First-principles data

atomic N adsorbed on Ru/Si-terminated CsCl-type RuSi(110) precovered with 14.4 Si per nm², 0.97 nm² cell
functional: optB88-vdW//rev-vdW-DF2
remark: the same calculation in rev-vdW-DF2 missed its lab check on clean surfaces; the surface itself rearranges
formation energy referenced to gas-phase NH$_3$ and H$_2$: -0.59 eV
ΔE$_{ads}$ relative to the clean surface (positive = weaker adsorption): -1.27 eV

interstitial H near the interface of HfO2 on Ga-terminated GaAs(001), 5.4 Å into the GaAs from interface 2, the lower cation-terminated (001) face of GaAs against HfO2, bonded to 1 As + 1 Ga at charge +1, bonded to 1 Ga at charge -1, Fermi level at the VBM of GaAs, against H2 molecules
functional: HSE
remark: one site in one model; its depth differs with its charge; not checked against measurements
E$_{form}$(q = -1): 2.41 eV

N(CH$_3$)$_2$-precovered Mo(110) (4.5 N(CH$_3$)$_2$ per nm²) with adsorbed HCOO, lateral cell area: 1.12 nm²
functional: r2SCAN+rVV10//rev-vdW-DF2
remark: the same calculation in rev-vdW-DF2 missed its lab check on clean surfaces; the layer rearranges into a higher form than its reference, and a lower one may exist; an adsorbed state may be short-lived
formation energy referenced to gas-phase H$_2$O, CH$_4$ and H$_2$: 0.50 eV
ΔE$_{ads}$ relative to the clean surface (positive = weaker adsorption): 0.60 eV

Ru(Me-amd) adsorbed on Ru(10-15) precovered with 13.3 O per nm², 1.35 nm² cell, Me-amd: N,N'-dimethylacetamidinate
functional: rev-vdW-DF2
remark: this method missed its lab check on clean surfaces; the layer rearranges into a higher form than its reference, and a lower one may exist; the search may have missed a lower arrangement of the layer
formation energy taking Ru(s), CH$_4$(g), NH$_3$(g) and H$_2$(g) as the reference states: 4.26 eV

interstitial O near the interface of SiO2 on the polar faces of Al0.25Ga0.75N, 0.4 Å into the amorphous SiO2 from interface 2, the N face, (000-1), of Al0.25Ga0.75N against SiO2, bonded to 1 N + 1 Si at charge +1, bonded to 1 Al + 1 Ga + 1 Si at charge -2, Fermi level at the VBM of Al0.25Ga0.75N, against O2 molecules
functional: r²SCAN
remark: one site in one model; includes a wider rearrangement of the stack; not checked against measurements
E$_{form}$(q = +1): -0.52 eV

SiH$_3$ adsorbed on Si-terminated IrSi(011) (axes b < a < c) precovered with 5.7 F per nm², lateral cell area: 1.57 nm²
functional: r2SCAN+rVV10//rev-vdW-DF2
remark: the same calculation in rev-vdW-DF2 missed its lab check on clean surfaces; the surface itself rearranges; the layer rearranges into a lower form than its reference; an adsorbed state may be short-lived
formation energy referenced to gas-phase SiH$_4$ and H$_2$: -1.81 eV

CHOH on Rh(211) in the presence of preadsorbed Cp (1.7 × 10¹⁴ cm⁻²), lateral cell area: 1.78 nm²
functional: RPBE//rev-vdW-DF2
remark: the same calculation in rev-vdW-DF2 missed its lab check on clean surfaces; the search may have missed a lower arrangement of the layer
formation energy referenced to gas-phase CH$_4$, H$_2$O and H$_2$: 1.41 eV

an O vacancy in amorphous SnO2, mean over sites, Fermi level at the conduction band minimum, against ½O2
functional: HISS
remark: a learned potential made the glass; not checked against measurements
E$_{form}$, charge state +2: 2.63 eV

B on Si's site near the interface of SiO2 on Si0.75Ge0.25(001) strained to Si, 1.1 Å into the amorphous SiO2 from interface 1, at a site bonded to 4 O, Fermi level at the VBM of Si0.75Ge0.25, against α-rhombohedral B and Si
functional: r²SCAN
remark: one site in one model; not checked against measurements
E$_{form}$(q = -1): 2.28 eV

near-interface Cu_Ga in an a-Al$_2$O$_3$/a-InGa$_3$Zn$_2$O$_8$ stack, 0.4 Å into the amorphous InGa3Zn2O8 from interface 1, at a site bonded to 4 O, Fermi level at the VBM of amorphous InGa3Zn2O8, against fcc Cu and α-Ga
functional: HISS
remark: one site in one model; includes a wider rearrangement of the stack; not converged with the cell's size; an unsure charge correction; a broken-symmetry spin state; its depth differs with its charge; a hybrid's energy for a metal is a doubtful reference; not checked against measurements
E$_{form}$(q = +4): -2.99 eV

CHCCCHCCHO on the (100) surface of iridium
functional: r2SCAN+rVV10//rev-vdW-DF2
remark: the same calculation in rev-vdW-DF2 missed its lab check
formation energy referenced to gas-phase CH$_4$, H$_2$O and H$_2$: 6.17 eV

SiH$_2$CH$_3$ on the Si-terminated (10$\bar{1}$2) surface of NbSi$_2$ precovered with 16.3 F/nm², lateral cell area: 1.53 nm²
functional: optB88-vdW//rev-vdW-DF2
remark: the same calculation in rev-vdW-DF2 missed its lab check on clean surfaces; the surface itself rearranges; the layer rearranges into a higher form than its reference, and a lower one may exist; the layer has a lower arrangement that the search missed; may include a further rebuilding of the surface
formation energy referenced to gas-phase CH$_4$, SiH$_4$ and H$_2$: 0.57 eV
ΔE$_{ads}$ relative to the clean surface (positive = weaker adsorption): 1.21 eV

oxygen vacancy near the a-La$_2$O$_3$/a-SiO$_2$ interface, 4.9 Å into the amorphous La$_2$O$_3$ from interface 1, site bonded to 4 La, E$_F$ at the VBM of amorphous La$_2$O$_3$, vs. O$_2$ molecules
functional: HSE
remark: one site in one model; includes a wider rearrangement of the stack; not converged with the cell's size; a lower structure may be missing; not checked against measurements
E$_{form}$(q = +2): -2.06 eV

atomic N on the mixed Si/Ti-terminated Ti$_5$Si$_3$(0001) surface
functional: RPBE//rev-vdW-DF2
remark: the same calculation in rev-vdW-DF2 missed its lab check; the program warned about an electronic state; an adsorbed atom has sunk below the surface
formation energy referenced to gas-phase NH$_3$ and H$_2$: -2.66 eV

Ti(CH$_2$) adsorbed on the (131) surface of C54-phase TiSi$_2$ with mixed Si/Ti termination (lattice parameters a < b < c)
functional: rev-vdW-DF2
remark: this method missed its lab check
E$_f$ [reference phases: Ti(s), CH$_4$(g), H$_2$(g)]: 0.73 eV

interstitial O near the interface of amorphous Al2O3 on bixbyite In2O3(001), 0.0 Å into the amorphous Al2O3 from interface 2, bonded to 1 Al + 1 In + 1 O at charge +2, bonded to 4 In at charge -2, Fermi level at the VBM of bixbyite In2O3, against O2 molecules
functional: HISS
remark: one site in one model; not checked against measurements
E$_{form}$(q = +1): -0.26 eV
E$_{form}$(q = 0): 1.15 eV